Computed values

compound, system, method, remark, C 1s binding energy shift relative to C bonded to 3 H and one N in gas-phase SiMe2(NMe2)2 [eV]
"hydroxylated α-cristobalite SiO₂(101) (single silanols, 4.9 OH/nm²)", "C atom (in C3H10NOSi; bonded to 3 H and N; one of 2 alike) of the adsorbed product of the step O-SiMe2(NMe2)* + H2O → O-SiMe(NMe2)(OH)* + CH4 (earlier: SiMe2(NMe2)2 binds at O-H and loses NMe2 as HNMe2), surface concentration Γ = 0.61 nm⁻²", PBEsol ΔSCF on r2SCAN+rVV10 geometries, not checked against measurements; the product may have lower forms, 0.04